Simulation summary

According to one-shot HSE06 on r2SCAN+rVV10 orbitals and geometries, a free-standing (101) film of 8 cation layers cut from polar orthorhombic (Pca21) Hf0.5Zr0.5O2 (polar axis c, Hf and Zr in alternate planes, with 1 × (O added as a peroxide) on each face per 37 Å² cell) (remark: not checked against measurements; it may have no barrier to the lower form; only metastable; the k-mesh can miss a band edge) has a bulk-based EA of the positively polarized surface of 1.32 eV and a bulk-referenced electron affinity (negative polarization face) of 3.54 eV. At the r²SCAN level, an In atom (bonded to 4 O; 3.92 Å from the defect) at interstitial H (charge -1; as H on metal; nearest metals In at 1.8 Å, In at 2.1 Å, In at 2.3 Å, In at 2.8 Å and In at 3.5 Å) in amorphous InGaO_x (In/Ga = 3/1) (remark: such values missed their lab check, which had only other elements; a learned potential made the glass; usually not the lowest form at this charge) shows a C_Q (e²qQ/h) of ¹¹⁵In of -284 MHz and an asymmetry parameter of the nuclear quadrupole interaction of 0.41.